First-principles data

| Formula | System | Theory | Remark | Result |
|---|---|---|---|---|
| hydroxylated α-Al2O3(0001) with a bridging OH density of 15.3 nm⁻² | band of the Ti-O stretch of O bonded to two Al and Ti (mixed with the Al-O stretch of O bonded to two Al and Ti; one mode per cell) at the reacting site after the step O-SiMe3* + TiCl4 → O-TiCl3* + SiMe3Cl (earlier: SiMe3(NMe2) binds at O-H and loses NMe2 as HNMe2), cell area 1.4 nm² | rev-vdW-DF2 | not checked against measurements; the product may have lower forms | IR intensity per cell with the field normal to the surface 110 km/mol |
| antiferrodistortive strontium titanium oxide | Cu on the Ti site, M_tot = 1 μ_B at q = 0, M_tot = 2 μ_B at q = -1, metastable state at q = 0 | DD-r2SCAN | may be a broken-symmetry spin state; depends on the cell's size; may include a distortion of the host itself | ΔQ (0/-1) 2.61 amu^½ Å; largest atomic displacement between the 0 and -1 charge states 0.16 angstrom |
| reaction HCOOH* → HCO* + OH* on Rh(211) precovered with 1.7 (Cp) per nm² | surface cell area 1.78 nm² | harmonic transition-state theory on optB88-vdW//rev-vdW-DF2 | the same calculation in rev-vdW-DF2 missed its lab check on clean surfaces' barriers; the search may have missed a lower arrangement of the layer; any barrier to entering the layer is left out | log10 of the reactive sticking coefficient at 300 °C, neglecting site blocking by the layer -0.8 |
| amorphous Ga-Zn-O with Ga:Zn = 5:1 | Ga atom (bonded to 5 O; to 4 O without the defect; 3.79 Å from the defect) at interstitial H (charge -1; as H on metal; nearest metals Ga at 1.6 Å, Ga at 2.6 Å, Ga at 2.7 Å, Ga at 2.8 Å and Zn at 2.9 Å) | HSE06 on r2SCAN geometries | such values missed their lab check; a learned potential made the glass; usually not the lowest form at this charge; the sign means little, as η is near 1 | ⁷¹Ga C_Q -9.6 MHz |
| amorphous oxide with a metal composition of In:Ga:Zn = 2:3:1 | Ga atom (bonded to 4 O; to 5 O without the defect; 3.54 Å from the defect) at interstitial H (charge -1; as a hydroxyl; nearest metals Ga at 2.4 Å, Ga at 2.5 Å, In at 2.6 Å, Ga at 2.7 Å and In at 2.9 Å) | r2SCAN meta-GGA | not checked against measurements; a learned potential made the glass; it may ionize in a larger cell; metals trap two of the electrons, and in HSE06 such forms are almost never as stable as charge +1; without the cell's charged background, about 0.2 eV higher per unit of positive charge; with the core hole its sign may differ | initial-state gallium 1s core-electron binding energy minus its mean value in the film without defects 0.21 eV; ΔEB(Ga 1s, initial state) with respect to the same site in the defect-free cell 0.11 eV |
| rutile tin(IV) oxide | N on the O site, spin-polarized, total moment 2 μB at charge state +1 and 1 μB at charge state 0 | HISS | one charge is never the lowest (negative U); this method missed its lab check | (0/+) thermodynamic transition level above the valence band edge 0.95 eV; (0/+) thermodynamic transition level below the conduction band edge 3.10 eV |
| the reaction Al(hfac)I* → AlI* + hfac* on Al/Cu-terminated θ-CuAl2(101) | hfac: hexafluoroacetylacetonate | r2SCAN+rVV10//rev-vdW-DF2 | this method puts whole depositions too far uphill; the surface itself rearranges | reaction energy for separately adsorbed reactants and products 0.74 eV |
| gas-phase dissociative ionization e⁻ + SeMe(OSiMe3) → SeMe + OSiMe3⁺ (rearranged) + 2 e⁻ | - | r2SCAN-D4//ωB97X-D3(BJ) | not checked against measurements | thermochemical threshold Eth(0 K) 8.76 eV |